First-principles data

clean Ru(0001) surface, gain peak (mostly the bend of CH bonded to two C and Ru) in the infrared difference spectrum (after less before, reacting groups only, field normal to the surface, 20 cm-1 line width) of the step Cu(acac)2 → Cu(acac)* + acac*, computational cell 1.0 nm² in area by r2SCAN+rVV10 (remark: such values missed their lab check in r2SCAN+rVV10; the product may have lower forms) → harmonic wavenumber 1400 cm-1